First-principles data

Q: What does r2SCAN+rVV10 give for a supported Ta_2 cluster on a single layer of MoSe2 (lowest flat-lying form) (remark: the flat form isn't level)?
A: The shortest intracluster Ta–Ta distance is 2.33 Å, the distance to the nearest surface Se atom is 2.46 Å, the cluster charge by Bader (QTAIM) partitioning is 0.97 e, the total Hirshfeld spin moment of the cluster is 0.5 Bohr magnetons and the metal–support adhesion energy of the whole cluster, with the free cluster held in its adsorbed shape (positive if bound) is 3.11 eV.